Q: What does r2SCAN+rVV10 give for Bi3SbTe6 [R-3m]?
A: The bulk elastic modulus is 30 GPa.